Simulation summary

## Al2 In2 Sc1 Zr3 [I4mm]
MS-B86bl results
average DOS within approximately ±0.4 eV of the Fermi level: 0.729 states/eV per atom
Zr<sub>2</sub>InAl–Sc<sub>2</sub>InAl mixing energy (P4/mmm endmembers as reference): 13.76 meV per atom

## ordered In<sub>0.4</sub>Al<sub>0.6</sub>As<sub>0.4</sub>Sb<sub>0.6</sub> [R3m], -1.5% biaxial strain in the (0001) plane
GGA-PBEsol results
cell volume per atom: 28.1 Å³ per atom